We ran DD-RSH-CAM, with the vacuum from r²SCAN+rVV10 on a (0001)-oriented F6NiZn surface (space group P312) and found that its ionization energy (IE) calculated with the DD-RSH-CAM hybrid functional is 14.24 eV and its EA (DD-RSH-CAM) is 6.33 eV.

When LuNaO2 (space group C2/m) is calculated with HSE06, the calculated bandgap energy is 5.6 eV.

We ran r2SCAN on Gd3Pt4 (space group R-3) and found that its atomic volume is 21 Å^3/atom.

When SbO(PO4) (space group C2/c) is calculated with HSE06, the calculated bandgap energy is 4.9 eV.

We ran r²SCAN+rVV10 on AgBiSr (space group P63/mmc) and found that its enthalpy of formation is -0.7 eV per atom.

We ran r²SCAN+rVV10 on AlBa3P3 (space group Cmce) and found that its net magnetization is 0.0 μB per atom.

When Ac2BiI2 (space group P-3m1) is calculated with vdW-DF3-opt2, the net magnetization is 0.0 μB per atom.

We ran rev-vdW-DF2 on GaITe (space group Pmn21) and found that its calculated bandgap energy is 1.3 eV.

When β-trilithium vanadate is calculated with r2SCAN, the electronic part of the relative permittivity at the r²SCAN level is 3.06.

When ZrIrGe (space group Pnma) is calculated with r2SCAN, the atomic volume is 17 Å^3/atom.

When Ca3Mg4Si4 (space group Pm) is calculated with r2SCAN, the net magnetization is 0.0 μB per atom.

We ran r2SCAN on SmCoO3 (space group Pnma) and found that its shear modulus G is 101 GPa and its E is 262 GPa.